{"compound": "an O vacancy near the interface of amorphous Al2O3 on SnO(001)", "system": "7.6 Å into the SnO from interface 2, at a site bonded to 4 Sn", "method": "TASK", "remark": "one site in one model; one charge is only metastable; the same calculation in HSE06 missed its lab check", "+1/0 trap level above the SnO valence band edge [eV]": -0.16}